Within LDA, C16H11IO (P1) is found to have a hole effective mass (harmonic mean over directions) of 2.376 m_0.
Within HSE06, NiZrO3 (R-3) is found to have a hole effective mass (harmonic mean over directions) of 1.528 m_0 and a maximum local spin moment of 1.752 Bohr magnetons.
Within PBEsol, InTaO4 (Cmcm) ((001)-plane biaxial strain: -0.8%) is found to have a hole effective mass (harmonic mean over directions) of 1.448 m_0, a ΔE vs. the undeformed cell of 0.940 meV atom⁻¹ and an average in-plane normal stress (+ tensile, − compressive) of -1.270 GPa.
Within PBEsol, Mg2HfGeO6 (R3) (+1.2% uniaxial strain along [0001]) is found to have a hole effective mass (harmonic mean over directions) of 1.594 m_0, a ΔE vs. the undeformed cell of 0.850 meV atom⁻¹ and a σ (uniaxial, tension positive) of 2.462 GPa.
Within EV93, Al2CuAgO4 (P-6m2) (remark: doubtful) is found to have a hole effective mass (harmonic mean over directions) of 6.790 m_0.
Within PBEsol, Hf2ZrNi4Sb4 (I-42m) is found to have a hole effective mass (harmonic mean over directions) of 0.586 m_0.
GaB3N4 (Imm2) (at 4 GPa) was studied in GFN1-xTB (tight binding) (remark: doubtful), where its hole effective mass (harmonic mean over directions) equals 1.571 m_0.
Sr3Al2O6 (I4/mmm) was studied in LDA, where its hole effective mass (harmonic mean over directions) equals 1.054 m_0.
Within LDA, C26H8Br2F14N2O4 (P-1) (at 0.5 GPa) (remark: doubtful) is found to have a hole effective mass (harmonic mean over directions) of 4.680 m_0.
Within PBEsol+D3(BJ), C10H12N2 (P2_1/c) (at 1.5 GPa) is found to have a hole effective mass (harmonic mean over directions) of 1.624 m_0.
Within BEEF-vdW, LiYbTe2 (R-3m) (remark: 4f levels left out) is found to have a hole effective mass (harmonic mean over directions) of 0.379 m_0, a G_VRH of 20.95 GPa, a Hill-averaged Young's modulus of 52.25 GPa, a c11 of 73.18 GPa and a c12 of 19.92 GPa.
Within rev-vdW-DF2, K2Li2HfSe4 (C2/m) (remark: doubtful) is found to have a hole effective mass (harmonic mean over directions) of 0.538 m_0.
C18H12P4 (P-1) (at 3 GPa) was studied in LDA, where its hole effective mass (harmonic mean over directions) equals 0.540 m_0.
Within r2SCAN, Na5AgAs2 (R-3m) is found to have a hole effective mass (harmonic mean over directions) of 0.555 m_0.
Ge4SnO5 (I4) was studied in SOGGA, where its hole effective mass (harmonic mean over directions) equals 1.224 m_0.
Within LAK, Cs2Ba2PAs (P4mm) (remark: doubtful) is found to have a hole effective mass (harmonic mean over directions) of 1.171 m_0.